Calculated properties

ordered LiCl0.75Br0.25 [R-3m, No. 166]
functional: PBE
total (electronic + ionic) dielectric constant: 16.6

Ca4PSbO [I4mm]
functional: PBEsol
remark: doubtful
total (electronic + ionic) dielectric constant: 24.0

N-phase NbNaO3
functional: PBEsol
total (electronic + ionic) dielectric constant: 52.7
lab value: NbNaO3 (Pbcm): static permittivity = 209 (approximate value)

Lu2InSbO6 [R3]
functional: PBEsol
total (electronic + ionic) dielectric constant: 45.3

Zn2Ge2AsP3 [C2, No. 5]
functional: PBE
remark: doubtful
total (electronic + ionic) dielectric constant: 15.1

Li3AsO4 [Pmn21]
functional: PBEsol
total (electronic + ionic) dielectric constant: 5.7

rutile HfO2
functional: PBE
total (electronic + ionic) dielectric constant: 28.4
lab value: HfO2 (phase not stated): static permittivity = 25 (gate dielectric)

thiogallate-type Al2CdSe4
functional: r2SCAN
total (electronic + ionic) dielectric constant: 8.4